formula; symmetry; case; method; remark; result
rock-salt CrN; Fm-3m; -; DFT-r2SCAN; -; net spin moment 0.00 μB/atom
LaIrInSn2; P4/nmm, No. 129; (1 1 2) surface plane; learned potential, on a structure that it relaxed and DFT didn't; -; "ΔE_ads of C* (MLFF energy, MLFF-optimised geometry) 3.27 eV; CH3 adsorption energy from relaxation with a machine-learned potential 0.47 eV; MLP-predicted E_ad of C minus that of CH3 on the MLP-relaxed structure 2.79 eV"
Rh3Zn2Ge; Cmmm, No. 65; -; DFT-r2SCAN; -; volume 13.4 Å³ per atom
BaBe2O3; R-3m, No. 166; (0001) surface plane; r²SCAN+rVV10; -; surface energy 0.21 J m-2
Au/Rh/Ir(111) at +2% strain; -; -; RPBE with the computational hydrogen electrode; -; ORR overpotential 0.846 V
ThTcRuP2; I-4m2, No. 119; (0 0 1) surface plane; RPBE; -; "ΔE_H (RPBE) -0.52 eV; ΔE_N (RPBE) -0.96 eV; difference in energy of adsorption (H minus N) at the GGA-RPBE level 0.44 eV"
ThIrGa3; I4mm, No. 107; -; DFT-r2SCAN; -; net spin moment 0.00 μB/atom
Ba3ZrO5; P4/mmm, No. 123; element: O, temperature: 1200, vacancies: 2; PET-MAD corrected by r²SCAN, by classical dynamics; an upper limit; "log10 of the O tracer diffusion coefficient (or its upper bound) at 1200 K with 2% O vacancies, from MD with a DFT-corrected potential -7.53 cm²/s; base-10 logarithm of the partial ionic conductivity of oxygen at 1200 K with 2% of O sites unoccupied (value or upper bound) -2.18 log₁₀ of S/cm"
LiTh2Te3; R3m, No. 160; -; r²SCAN+rVV10; -; "density 7.40 g cm⁻³; cohesive energy 4.89 eV/atom; D(E_F) 0.426 per eV per atom"
ThAs2; P4/nmm, No. 129; -; DFT-PBE; -; formation energy per atom -1.05 eV/atom
CsCl-type TiTc; -; (1 1 0) surface plane; DFT-PBE; -; E_vac − E_F 4.48 eV
inverse spinel Mg2SnO4; Imma; -; DFT-r2SCAN; -; formation energy per atom -2.50 eV/atom
MgInRhO4; Imma, No. 74; -; DFT-r2SCAN; -; "density 6.09 g cm⁻³; ΔE vs. competing phases 32 meV per atom; cohesive energy 4.79 eV/atom"
ThURh2Pt2; P4/nmm, No. 129; -; DFT-r2SCAN; -; "maximum on-site magnetic moment 1.41 Bohr magnetons; saturation magnetization 0.00 T; absolute spin polarisation at the Fermi level 0.0 %; lowest energy among non-FM spin configurations, referenced to FM -41 meV per magnetic atom"
Ba2BiInSe5; Cmc21, No. 36; H interstitial defect; the study of a defect (r²SCAN+rVV10, against HSE06's band edges); -; "defect formation energy at mid-gap under the most favorable growth conditions 1.35 eV; formation energy of H_i⁺ at the VBM 0.46 eV"
KBF4; I41/a, No. 88; -; r²SCAN+U, at the ground state's structure; -; Eu²⁺ 5d level depth below the CBM (est.) 1.70 eV
Si with 7.5×10¹⁴ cm⁻³ B at +0.6% strain; -; -; VASP (PBEsol); the next with an even envelope; separation from the next energy level 24.9 meV
ThRuGa2; Cmcm; -; DFT-r2SCAN; -; volume 19.4 Å³ per atom
IrBe; Cmcm, No. 63; (0 4 1) surface plane; DFT-PBE; -; surface energy 2.29 J m-2
SmIr2B2; Fddd; -; DFT-r2SCAN; -; volume 14.8 Å³ per atom
BaCS3; Pna21, No. 33; -; r²SCAN+rVV10; -; "density 3.54 g cm⁻³; ΔE vs. competing phases 139 meV per atom; cohesive energy 4.75 eV/atom"
Cu2Al; P-62m, No. 189; -; DFT-r2SCAN; -; theoretical bandgap energy 0.00 eV
MnCu5Be2; I4/mmm, No. 139; -; DFT-r2SCAN; -; volume 10.9 Å³ per atom
ThSnS4; I41/a; Ga on Sn's site; r²SCAN+rVV10, against HSE06's band edges; -; "donor level below the CBM 1.08 eV; acceptor ionization energy ΔE_A from the valence band edge 0.63 eV; distance of the deepest charge transition level from the closer band edge 0.63 eV"
Lu2Os; I4/mcm; -; DFT-PBE; -; volume 22.9 Å³ per atom
Zr3Bi2H4; I4/mmm, No. 139; -; r²SCAN+rVV10; -; net spin moment 0.00 μB/atom
ErOs3B2; P6/mmm, No. 191; compare: mixture; DFT (LDA); 4f levels left out; "V_LDA 12.79 Å³ per atom; energy of formation ΔE_f (DFT-LDA) -0.343 eV/atom"
Zr6CCl12; R-3, No. 148; -; r²SCAN+rVV10; -; net spin moment 0.00 μB/atom
crystal of CuScO2 with magnesium doping of 10^19.5 per cm³, thermally annealed at 250 °C following 250 °C growth at anion share 1 and copper share 0.5 under hydrogen at 10^−0.5 bar; -; -; HSE06 with PBEsol spin-orbit shift; hydrogen from H2 or its compound with the anion, whichever gives it the lower chemical potential; acceptor depth 0.256 eV
CaTh4Co4; Pmmn, No. 59; (0 0 1) surface plane, spin polarization neglected; r²SCAN+rVV10; -; E_vac − E_F 2.79 eV
4H-AlGaN2 drift region 20 µm thick with a doping level of 2 × 10¹⁵ cm⁻³; -; -; VASP (mBJ); -; "breakdown voltage (BV) 9170 V; E_max at breakdown 4.98 MV/cm; decimal logarithm of the current density due to tunnelling at breakdown -7.07 A/cm²; E-field for an electron avalanche coefficient of 10⁴ cm⁻¹ 6.11 MV/cm; v_drift of electrons at breakdown 0.639 10⁷ cm/s"
ErCo4B4; P42/nmc, No. 137; -; DFT-r2SCAN; -; "density 8.69 g cm⁻³; ΔE vs. competing phases -16 meV per atom; D(E_F) 0.35 per eV per atom"